Li2LaYTe4 (space group P2/m, no. 10)
functional: LDA
hole mass (harmonic mean over directions): 0.511 m_e